DFT results

- Na2Y2B2TeO10 (space group P21/c): HSE06 theoretical electronic band gap 5.03 eV